Simulation summary

interstitial B at the Al-terminated θ-CuAl$_2$(001)/Ta-terminated WC-type TaN(0001) coincidence interface, most energetically favourable site, 1 impurity atom per 1.08 nm², cell matching 3:15, misorientation 15°, strain on TaN 0.1%/-3.7% by r²SCAN (remark: an idealized interface, with no sites tried inside the TaN) -> solute-to-nearest-Cu distance for the B solute 2.00 Å, solute-to-nearest-Al distance for the B solute 2.11 Å, Bader charge of the boron solute -2.25 e, V$_{Vor}$(B solute) 10.9 Å3